{"formula": "surface formed by adsorbing HBr on bare rutile GeO₂(110) at an areal density of 2.8 nm⁻²", "case": "periodic surface cell, 1.07 nm² in area", "xc": "RPBE//r²SCAN+rVV10", "remark": "sensitive to the slab's thickness", "vacuum level shift relative to the unmodified surface, referenced to the electrostatic potential deep in the slab [eV]": -0.23}
{"formula": "dissociation of adsorbed CH₃CH(CH₃)OH into adsorbed CH₃CH(CH₂)OH and H on F-precovered Mo(110) (10.7 F atoms per nm²)", "case": "slab area 1.12 × 10⁻¹⁴ cm² per cell", "xc": "RPBE//rev-vdW-DF2", "remark": "the layer has a lower arrangement that the search missed; the layer rearranges into a higher form than its reference, and a lower one may exist; any barrier to entering the layer is left out", "transition-state energy relative to the gas-phase reactant [eV]": 1.09}